First-principles data

[PET-OMat-S (machine-learned potential)] Hg2SnSiAs4 (I-42m): shear modulus (Hill average) = 20.75 GPa, Young's modulus (Hill average) = 55.04 GPa, elastic constant C11 = 70.60 GPa, elastic constant C12 = 44.30 GPa, elastic constant C13 = 42.97 GPa, elastic constant C33 = 73.94 GPa
[r2SCAN meta-GGA] Hg4SeTe4Zn (#8): shear modulus (Hill average) = 15.45 GPa, Young's modulus (Hill average) = 41.41 GPa, Poisson's ratio (Hill average) = 0.340, longitudinal speed of sound in a polycrystal = 2.937 km/s, transverse speed of sound in a polycrystal = 1.444 km/s, elastic Debye temperature = 151.0 K
[r2SCAN meta-GGA] F8SrY2 (#123): shear modulus (Hill average) = 40.40 GPa, Young's modulus (Hill average) = 102.3 GPa, elastic constant C11 = 158.5 GPa, elastic constant C12 = 52.96 GPa, elastic constant C13 = 35.00 GPa
[MACE-MPA-0 (machine-learned potential)] B2LaTi2 (#139): shear modulus (Hill average) = 29.25 GPa, Young's modulus (Hill average) = 74.98 GPa, elastic constant C11 = 82.57 GPa, elastic constant C12 = 27.85 GPa, elastic constant C13 = 47.84 GPa, elastic constant C33 = 126.7 GPa